gaseous TePhCl, name: chloro(phenyl)tellurium; G0W0@ωB97X-D3(BJ)//ωB97X-D3(BJ) (remark: not checked against measurements); negative of the energy of occupied level 14 relative to vacuum, counted from the highest, degenerate levels grouped: 18.9 eV; negative of the energy of occupied level 15 relative to vacuum, counted from the highest, degenerate levels grouped: 20.0 eV; negative of the energy of occupied level 16 relative to vacuum, counted from the highest, degenerate levels grouped: 20.3 eV; negative of the energy of occupied level 17 relative to vacuum, counted from the highest, degenerate levels grouped: 23.9 eV; negative of the energy of occupied level 18 relative to vacuum, counted from the highest, degenerate levels grouped: 24.8 eV; negative of the energy of occupied level 19 relative to vacuum, counted from the highest, degenerate levels grouped: 26.7 eV
gaseous SnCl3(SMe), name: trichloro(methanethiolato)tin; G0W0@ωB97X-D3(BJ)//ωB97X-D3(BJ) (remark: not checked against measurements); negative of the energy of occupied level 14 relative to vacuum, counted from the highest, degenerate levels grouped: 25.8 eV